First-principles data

amorphous In-Zn oxide (In:Zn = 5:1), O atom (bonded to 3 In and 1 Zn; 1.63 Å from the defect) at an O vacancy holding two H (charge 0; as two H on metals; the missing O was bonded to 3 In; nearest metals In at 1.8 Å, In at 2.2 Å, In at 2.3 Å, In at 3.1 Å and In at 3.3 Å) | LAK on r2SCAN geometries (remark: such values missed their lab check; a learned potential made the glass; includes a lasting rearrangement of the glass) | ¹⁷O QCC (C_Q): -2.33 MHz
single N adatom on the Rh(110) surface | PBEsol | nearest-neighbor Rh distance at the saddle point of the minimum-barrier hop: 1.91 Å | transition-state height above the clean surface's topmost atom, for the lowest-barrier hop: 0.59 Å | Bader charge at the transition state of the lowest-barrier hop: -0.74 e | adatom spin moment magnitude (Hirshfeld) at the lowest-barrier hopping saddle point: 0.00 μB